Computed values

With r²SCAN, we obtain for a Zn atom (bonded to 4 O; 3.40 Å from the defect) at interstitial H (charge -1; as H on metal; nearest metals Zn at 1.6 Å, Zn at 1.9 Å, In at 2.5 Å, Zn at 2.7 Å and In at 2.8 Å) in amorphous InGaZnO₄ quenched at 3 K/ps (remark: not checked against measurements; a learned potential made the glass; usually not the lowest form at this charge; includes a lasting rearrangement of the glass; without the cell's charged background, about 0.2 eV higher per unit of positive charge; with the core hole its sign may differ) a Zn 1s XPS binding energy shift (initial-state approximation) referenced to the mean of all Zn sites in the defect-free film of 0.05 eV and an initial-state contribution to the Zn 1s binding energy shift, referenced to the same atom with no defect present of -0.13 eV.